First-principles data

According to r2SCAN, H bound to the N vacancy in TiAlN<sub>2</sub> in I4<sub>1</sub>/amd (H with 3 Ti and 3 Al neighbors) has a vibrational energy ħω of H in the fixed host (lowest of three modes) of 82 meV, a vibrational energy ħω of H in the fixed host (middle of three modes) of 93 meV and a vibrational energy ħω of H in the fixed host (highest of three modes) of 148 meV.

At the r2SCAN level, H<sub>i</sub> migration in tungsten monocarbide (WC) in P-6m2 (highest TS for [001] diffusion, H–C coordination number 1) shows a vibrational energy ħω of H in the fixed host (lower of two modes across the path) of 95 meV and a vibrational energy ħω of H in the fixed host (higher of two modes across the path) of 235 meV.

According to r2SCAN, H<sub>i</sub> migration in gold dialuminide (AuAl<sub>2</sub>) in Fm-3m (at the highest-energy saddle point for 3D diffusion, H coordinated by 2 Al and 2 Au) has a vibrational energy ħω of H in the fixed host (lower of two modes across the path) of 42 meV and a vibrational energy ħω of H in the fixed host (higher of two modes across the path) of 206 meV.

According to r2SCAN, a hydrogen interstitial (H<sub>i</sub>) in titanium (Ti) in P6<sub>3</sub>/mmc (ground-state configuration, H adjacent to 6 Ti) has a vibrational energy ħω of H in the fixed host (lowest of three modes) of 114 meV, a vibrational energy ħω of H in the fixed host (middle of three modes) of 114 meV and a vibrational energy ħω of H in the fixed host (highest of three modes) of 125 meV.

At the r2SCAN level, a hydrogen interstitial (H<sub>i</sub>) in molybdenum hemicarbide (Mo<sub>2</sub>C) in Pbcn (ground-state configuration, H adjacent to 6 Mo and 2 C) shows a vibrational energy ħω of H in the fixed host (lowest of three modes) of 69 meV, a vibrational energy ħω of H in the fixed host (middle of three modes) of 77 meV and a vibrational energy ħω of H in the fixed host (highest of three modes) of 136 meV.

According to r2SCAN, a hydrogen interstitial (H<sub>i</sub>) in vanadium(III) nitride (VN) in P-6m2 (ground-state configuration, H adjacent to 3 V and 6 N) has a vibrational energy ħω of H in the fixed host (lowest of three modes) of 88 meV, a vibrational energy ħω of H in the fixed host (middle of three modes) of 254 meV and a vibrational energy ħω of H in the fixed host (highest of three modes) of 254 meV.

According to r2SCAN, H bound to the C vacancy in vanadium aluminium carbide (V<sub>2</sub>AlC) in P6<sub>3</sub>/mmc (H coordinated by 6 V) has a vibrational energy ħω of H in the fixed host (lowest of three modes) of 103 meV, a vibrational energy ħω of H in the fixed host (middle of three modes) of 120 meV and a vibrational energy ħω of H in the fixed host (highest of three modes) of 120 meV.

At the r2SCAN level, H<sub>i</sub> migration in Ta<sub>2</sub>AlC in P6<sub>3</sub>/mmc (H adjacent to 2 Al and 1 Ta at the highest saddle for diffusion parallel to the (001) plane) shows a vibrational energy ħω of H in the fixed host (lower of two modes across the path) of 151 meV and a vibrational energy ħω of H in the fixed host (higher of two modes across the path) of 192 meV.

At the r2SCAN level, H<sub>i</sub> migration in titanium disilicide (TiSi<sub>2</sub>) in Cmcm (at the top of the highest barrier on the 3D diffusion pathway, 2 Si neighboring H) shows a vibrational energy ħω of H in the fixed host (lower of two modes across the path) of 55 meV and a vibrational energy ħω of H in the fixed host (higher of two modes across the path) of 271 meV.

At the r2SCAN level, interstitial H in V2N in P-31m (most stable site, H next to 6 V and 2 N) shows a vibrational energy ħω of H in the fixed host (lowest of three modes) of 91 meV, a vibrational energy ħω of H in the fixed host (middle of three modes) of 91 meV and a vibrational energy ħω of H in the fixed host (highest of three modes) of 160 meV.

According to r2SCAN, H<sub>i</sub> migration in vanadium metal (V) in Im-3m (at the top of the highest barrier on the 3D diffusion pathway, 5 V neighboring H) (remark: run without spin, though r2SCAN would give the crystal moments) has a vibrational energy ħω of H in the fixed host (lower of two modes across the path) of 143 meV and a vibrational energy ħω of H in the fixed host (higher of two modes across the path) of 252 meV.

At the r2SCAN level, H bound to the Al vacancy in IrAl in Pm-3m (H coordinated by 2 Ir) (remark: the real crystal is probably full of vacancies, unlike this ideal one) shows a vibrational energy ħω of H in the fixed host (lowest of three modes) of 45 meV, a vibrational energy ħω of H in the fixed host (middle of three modes) of 154 meV and a vibrational energy ħω of H in the fixed host (highest of three modes) of 158 meV.